[HSE06 hybrid DFT] 4H-SnS2 (space group No. 186), nanosheet, layer count 2: calculated smallest direct gap = 2.595 eV; vs experiment: bulk SnS2 (CdI2 type, P-3m1): smallest direct gap = 2.88 eV (single crystal, forbidden direct transitions, optical absorption)
[GGA-PBE] (11-20)-oriented 4H-ZnS surface, t_film = 5.8 Å: calculated smallest direct gap = 2.635 eV; vs experiment: bulk ZnS (4H, P63mc): band gap = 3.85 eV